formula  space group  theory  calculated E_gap [eV]
NbCu₂Ag  No. 123  WC  0.00